1. SrAl2S4 (strontium thioaluminate) (space group I422, #97): r²SCAN formation energy -1.68 eV per atom
2. K2B3C2N (space group C2, #5): r2SCAN+rVV10 formation energy -0.36 eV per atom
3. Ca2NBr (calcium nitride bromide) (space group R-3m, #166): r²SCAN formation energy -1.65 eV per atom
4. Ti4MoN5 (space group I4/m, #87): r²SCAN formation energy -1.62 eV per atom